Computed values

Within r²SCAN+U+rVV10 shifted to the HSE06 gap, triclinic MnPbTlCl$_{6}$ (P1) is found to have a refractive index for 589 nm light polarised at an angle of 49° to the a-axis of 1.98, a refractive index for 589 nm light polarised at an angle of 46° to the a-axis of 2.44 and a refractive index at 589 nm in a direction 27° from the b axis of 2.59.

Within r²SCAN+U+rVV10 shifted to the HSE06 gap, tetragonal WK$_{2}$Br$_{6}$ (I4/m) is found to have a refractive index for 589 nm light polarised normal to the c axis of 2.30 and a n$_{c}$(589 nm) of 2.04.

Within r²SCAN+rVV10 shifted to the HSE06 gap, tetragonal HfBa$_{2}$Se$_{4}$ (I4/mmm) is found to have a refractive index for 589 nm light polarised normal to the c axis of 3.09 and a n$_{c}$(589 nm) of 3.00.

orthorhombic TcCsF$_{5}$ (Pmc2$_{1}$) was studied in r²SCAN shifted to the HSE06 gap, where its index of refraction along a at a wavelength of 589 nm equals 1.57, its refractive index along the b axis at 589 nm equals 1.57 and its n$_{c}$(589 nm) equals 1.58.

Within r²SCAN+rVV10 shifted to the HSE06 gap, C30H32N2 (P-1) is found to have a n at 589 nm along the indicatrix axis 46° from the crystallographic c axis of 1.67, a refractive index n along b* at 589 nm of 1.79 and a refractive index for 589 nm light polarised at an angle of 35° to the a-axis of 1.87.

orthorhombic MgPbF$_{4}$ (Cmc2$_{1}$) was studied in r²SCAN shifted to the HSE06 gap, where its index of refraction along a at a wavelength of 589 nm equals 1.68, its refractive index along the b axis at 589 nm equals 1.66 and its n$_{c}$(589 nm) equals 1.69.

Within r²SCAN+rVV10 shifted to the HSE06 gap, rhombohedral GdNaTe$_{2}$ (R$\bar{3}$m) is found to have a refractive index for 589 nm light polarised normal to the c axis of 3.18 and a n$_{c}$(589 nm) of 2.80.

Within r²SCAN+rVV10 shifted to the HSE06 gap, monoclinic Sm$_{2}$LaRb$_{3}$S$_{6}$ (C2/m) is found to have a n(589 nm, E ⊥ ab) of 2.16, a refractive index along the b axis at 589 nm of 2.29 and an index of refraction along a at a wavelength of 589 nm of 2.29.

Within r²SCAN+rVV10 shifted to the HSE06 gap, orthorhombic MgXe$_{2}$F$_{16}$As$_{2}$ (Pbam) is found to have an index of refraction along a at a wavelength of 589 nm of 1.60, a refractive index along the b axis at 589 nm of 1.50 and a n$_{c}$(589 nm) of 1.42.

Within r²SCAN+rVV10 shifted to the HSE06 gap, rhombohedral In$_{2}$LaCsCl$_{6}$ (R3) is found to have a refractive index for 589 nm light polarised normal to the c axis of 1.92 and a n$_{c}$(589 nm) of 1.91.

Within r²SCAN shifted to the HSE06 gap with spin–orbit coupling, orthorhombic TaBi$_{2}$O$_{5}$F (Pca2$_{1}$) is found to have an index of refraction along a at a wavelength of 589 nm of 2.39, a refractive index along the b axis at 589 nm of 2.26 and a n$_{c}$(589 nm) of 2.38.

AcGaSe2 (P21/m) was studied in r²SCAN+rVV10 shifted to the HSE06 gap, where its n$_{c}$(589 nm) equals 3.32, its n(589 nm) for E ⊥ bc equals 3.43 and its refractive index along the b axis at 589 nm equals 3.69.